Compound	Case	Functional	Remark	Result
methylated amorphous SiO$_2$ with 2.8 Si-CH$_3$/nm² and 1.4 OH/nm² (model of SiOCH)	reaction O-[C3H9Si]* + Ru(EtCp)(NC4H4) → O-Ru(NC4H4)* + [C3H9Si]EtCp (Ru(EtCp)(NC4H4) = (ethylcyclopentadienyl)(pyrrolyl)ruthenium) at a full inhibitor layer of (dimethylamino)trimethylsilane (bound by SiMe3(NMe2) + H* → SiC3H9* + C2H7N; 0.7 per nm²), at a gas pressure of 10 Pa, in a 1.45 nm² simulation cell	transition-state theory on ωB97M-V//r2SCAN+rVV10	not checked against measurements; a higher saddle may lie on the way; from a constrained structure, not a true saddle; one patch of a glass that a learned potential made; the slab may have a lower form; with estimated vibrations	common logarithm of the forward reaction rate coefficient (per second, from the adsorbed state) at 250 °C -33.7
amorphous Al$_2$O$_3$ with 7.2 OH/nm²	reaction [C2H3O2]* + MoO2Br2 → Br* + [C2H3O2]MoO2Br* at a full inhibitor layer of acetic acid (bound by AcOH + OH* → C2H3O2* + H2O; 5.4 per nm²), at a gas pressure of 10 Pa, in a 1.11 nm² simulation cell	transition-state theory on HSE06-D3(BJ)//r2SCAN+rVV10	not checked against measurements; from a constrained structure, not a true saddle; one patch of a glass that a learned potential made; the reference layer relaxed to a lower form; the slab has a lower form; with estimated vibrations	common logarithm of the forward reaction rate coefficient (per second, from the adsorbed state) at 400 °C 2.2
a-Si$_3$N$_4$ with an areal density of 4.3 per nm² for NH$_2$ and 4.3 per nm² for NH	reaction [C4H10N]H* + Ru(EtCp)2 → [C4H10N]Ru(EtCp)* + EtCpH (Ru(EtCp)2 = bis(ethylcyclopentadienyl)ruthenium) at a full inhibitor layer of butylamine (bound by BuNH2 → C4H11N*; 1.7 per nm²), less one molecule per cell,, at a gas pressure of 10 Pa, in a 1.16 nm² simulation cell	transition-state theory on HSE06-D3(BJ)//r2SCAN+rVV10	not checked against measurements; from a constrained structure, not a true saddle; its edge-sharing tetrahedra may be unusually reactive; one patch of a glass that a learned potential made; the slab has a lower form; with estimated vibrations	common logarithm of the forward reaction rate coefficient (per second, from the adsorbed state) at 250 °C -34.6
clean W(110) surface	reaction TaCl5 → TaCl5* (between the inhibitors) at a full inhibitor layer of (dimethylamino)trimethylsilane (bound by SiMe3(NMe2) → SiC5H14N* + ½ H2; 2.0 per nm²), at a gas pressure of 10 Pa, in a 1.48 nm² simulation cell	transition-state theory on rev-vdW-DF2//r2SCAN+rVV10	not checked against measurements; from a constrained structure, not a true saddle; the inhibitors move aside, over an unknown barrier; the top may be a constrained point on the way into the layer; with estimated vibrations	common logarithm of the forward reaction rate coefficient (per second, from the adsorbed state) at 400 °C 9.8
aminated m-HfO$_2$(001) with 3.8 bridging NH$_2$/nm² and 3.8 bridging OH/nm²	reaction BuSH → SBu* + H* (by S-H scission; BuSH = butanethiol), at a gas pressure of 10 Pa, in a 1.06 nm² simulation cell	transition-state theory on ωB97M-V//r2SCAN+rVV10	r2SCAN+rVV10 missed its lab check on sticking probabilities; the slab has a lower form; with estimated vibrations	common logarithm of the forward reaction rate coefficient (per second, from the adsorbed state) at 250 °C 9.1
clean Ru(0001) surface	reaction HfCpCl3 → C5H4Cl3Hf* + H* (by C-H scission; HfCpCl3 = trichloro(cyclopentadienyl)hafnium) at a full inhibitor layer of acetic acid (bound by AcOH → C2H3O2* + ½ H2; 7.6 per nm²), at a gas pressure of 10 Pa, in a 1.57 nm² simulation cell	transition-state theory on rev-vdW-DF2//r2SCAN+rVV10	not checked against measurements; a surface atom is drawn up, over an unknown barrier; from a constrained structure, not a true saddle; the inhibitors move aside, over an unknown barrier; with estimated vibrations	common logarithm of the forward reaction rate coefficient (per second, from the adsorbed state) at 250 °C -50.3
clean Mo(110) surface	reaction MoO2Cl2 → MoO2Cl* + Cl* at a full inhibitor layer of ethanethiol (bound by EtSH → C2H5S* + ½ H2; 5.9 per nm²), at a gas pressure of 10 Pa, in a 1.54 nm² simulation cell	transition-state theory on rev-vdW-DF2//r2SCAN+rVV10	not checked against measurements; from a constrained structure, not a true saddle; the adsorbed precursor is ionized, so this holds only at about one per cell; the top may be a constrained point on the way into the layer; with estimated vibrations	common logarithm of the forward reaction rate coefficient (per second, from the adsorbed state) at 400 °C 2.6
amorphous TiO$_2$ (4.1 OH per nm²) that has undergone O-H* + MoOF$_4$ → O-MoOF$_3$* + HF	reaction MoOF3* + H2 → MoHF3(OH)*, at a gas pressure of 10 Pa, in a 1.46 nm² simulation cell	transition-state theory on optB88-vdW//r2SCAN+rVV10	not checked against measurements; one patch of a glass that a learned potential made; the reference surface relaxed to a lower form; with estimated vibrations	common logarithm of the forward reaction rate coefficient (per second, from the adsorbed state) at 250 °C -6.0
AlN(0001), with NH2 on three in four of the top Al atoms and NH3 on the rest	reaction N-H* + Ru(cymene)(chd) → N-Ru(chd)(cymene·H)* (Ru(cymene)(chd) = (1,3-cyclohexadiene)(p-cymene)ruthenium), 1.00 nm² cell, gas at 10 Pa	transition-state theory on rev-vdW-DF2//r2SCAN+rVV10	this method missed its lab check on sticking probabilities; a lower path may exist; crowded by its periodic images; the polar slab has an unscreened field; with estimated vibrations	common logarithm of the forward reaction rate coefficient (per second, from the adsorbed state) at 250 °C -12.0
bare TiN(100) slab	reaction [C6H4N3]* + Ru(tmm)(CO)3 → [C6H4N3]Ru(tmm)(CO)2* + CO (Ru(tmm)(CO)3 = tricarbonyl(trimethylenemethane)ruthenium) at a full inhibitor layer of benzotriazole (bound by benzotriazole → C6H4N3* + ½ H2; 5.0 per nm²), at a gas pressure of 10 Pa, in a 1.78 nm² simulation cell	transition-state theory on rev-vdW-DF2//r2SCAN+rVV10	not checked against measurements; from a constrained structure, not a true saddle; other bonds change too; with estimated vibrations	common logarithm of the forward reaction rate coefficient (per second, from the adsorbed state) at 250 °C -48.2